Calculated properties

| Formula | Symmetry | Functional | Result |
|---|---|---|---|
| 5 nm film of Ga18In18N36 doped with strontium | - | VASP (PBE+U) | Et − Ev 0.7751 eV; energy barrier for electron capture 0.103 eV; log10 of the Shockley–Read–Hall lifetime -8.89 s |
| Mo2ReSi6 | Immm | r²SCAN | net magnetization 0.00 μ_B/atom |